Crystal & Symmetry & Case & Functional & Distance from the P atom to its nearest neighbour, Nb (charge +1) [Å] & Displacement of the P atom from the lattice site (charge +1) [Å] & Distance from the P atom to its nearest neighbour, Nb (charge 0) [Å] & Displacement of the P atom from the lattice site (charge 0) [Å] & Distance from the P atom to its nearest neighbour, Nb (charge -1) [Å] & Displacement of the P atom from the lattice site (charge -1) [Å] \\
\hline
alpha-NbO2 & I41/a & P-on-O substitution, Wyckoff position 16f, coordinated by 3 Nb at 2.04 Å on average & r2SCAN & 2.30 & 0.73 & 2.35 & 0.91 & 2.24 & 0.11 \\